DFT results

LaAlO3 in the amorphous state, one Kr atom, guest stationary in the most stable position of one cell, its centre 2.32 Å from the nearest atom of the empty glass, nearest guest–host pair Kr–O at 2.80 Å
functional: r²SCAN+rVV10
remark: a learned potential made the glass; the energy may include a settling of the glass
Bader charge of Kr: -0.01 e
largest displacement of an atom of the glass: 0.51 Å
strain energy of the glass: 0.40 eV

carbon-doped oxide (SiCOH) with one CH3 per Si (amorphous Si22C22O33H66 model), one Kr atom, saddle-point configuration at one amorphous cell's bottleneck, nearest atom 1.63 Å from the bottleneck center in the gas-free matrix, minimum penetrant–matrix distance Kr–H 2.71 Å
functional: r²SCAN+rVV10
remark: the glass is a bond-switching model
Bader charge of Kr: 0.00 e
largest displacement of an atom of the glass: 1.28 Å
strain energy of the glass: 0.21 eV